Calculated properties

vdW-DF2 predicts that the point defect Al_In in CsCl-type PdIn (1 in 16) has a density of states within about 0.4 eV of the Fermi energy of 0.378 states/eV per atom.